At the DFT (PBEsol) level, the (10-10) surface of MgZn5Se4Te2 (P31m) (12.4 Å film) shows an ionization energy of 5.62 eV.
At the BEEF-vdW level, Pb substituting for Bi (3-fold site) in Bi4As3 (R-3m) (1 in 16) (remark: doubtful: it includes the strain energy of another functional's geometry) shows a substitution energy of -0.21 eV.
According to PBEsol+DMFT, ZrTiPd (P4/nmm) has a largest lasting moment of a d shell in the paramagnet of 0.121 μB and a largest instantaneous moment of a d shell of 1.666 μB.
According to BEEF-vdW, a neutral germanium vacancy in NbScGe (I4/mmm, No. 139) (pure-element reservoirs, 30-atom supercell) (remark: doubtful: it includes the strain energy of another functional's geometry) has a formation energy of 3.20 eV.